At the a mean-field microkinetic model on r2SCAN+rVV10//rev-vdW-DF2 (worse than guessing on published processes) level, thermal ALD of Mo on Mo(110) from Mo((CH3)3CN)2Cl2, then Zn(C2H5)2 (doses: 10 Pa for 2 s then 100 Pa for 10 s, with 5 s purges) (remark: this model missed its lab check; the model has no sink for the precursor's carbon, so any that stays limits growth; the cycles deposit an excess of the co-reactant's metal, with solid C favoured; the outcome rests on a by-product's vapour pressure, which is very unsure) shows a net Mo growth per cycle at 200 °C of 0.00 atoms/nm².
According to a mean-field microkinetic model on r2SCAN+rVV10//rev-vdW-DF2 (worse than guessing on published processes), thermal-mode ALD of MoSi2, step 1 Mo(PF3)6, step 2 SiH4, step 3 H2, on the Si-terminated tetragonal MoSi2(112) growth surface (doses: 10 Pa for 2 s then 100 Pa for 10 s then 100 Pa for 10 s, with 5 s purges) (remark: this model missed its lab check; saturation is unsure, as dense layers rebuild the surface; no growth of MoSi2; that may be false, as this functional puts deposition too far uphill) has a net Mo growth per cycle at 400 °C of 0.00 atoms/nm² and a net Si growth per cycle at 400 °C of 0.00 atoms/nm².
At the a mean-field microkinetic model on rev-vdW-DF2 (worse than guessing on published processes) level, Mo(C6H6)2/SiH2Cl2 thermal ALD of Mo3Si (Mo(C6H6)2 dosed first) on Si-terminated Mo3Si(110) (doses: 10 Pa for 2 s then 100 Pa for 10 s, with 5 s purges) (remark: this model missed its lab check; the model has no sink for the precursor's carbon, so any that stays limits growth; no growth of Mo3Si, with solid SiC favoured; that may be false, as this functional puts deposition too far uphill; not yet steady; the lack of growth may be false, as a ligand can't leave in the model) shows a net Mo growth per cycle at 200 °C of 0.00 atoms/nm² and a net Si growth per cycle at 200 °C of 0.0098 atoms/nm².